Calculated properties

PET-OMAD-S (machine-learned potential) run on ramsdellite titanium dioxide (space group #62) finished: frequency of the lowest Γ-point optical mode (negative values denote imaginary frequencies) = 49.73 cm⁻¹
DFT-PBEsol run on CoHfRuSc (space group #216) finished: frequency of the lowest Γ-point optical mode (negative values denote imaginary frequencies) = 161.3 cm⁻¹, electron-phonon coupling parameter = 0.097, electronic MFP λe (T = 300 K) = 29.93 nm
DFT-PBEsol run on O4PbZn2 (space group #227) finished: frequency of the lowest Γ-point optical mode (negative values denote imaginary frequencies) = 97.32 cm⁻¹
DFT-PBEsol run on Hg5Se2Te3 (space group #160), +1.5% uniaxial strain along [1-100], other dimensions held finished: frequency of the lowest Γ-point optical mode (negative values denote imaginary frequencies) = 16.43 cm⁻¹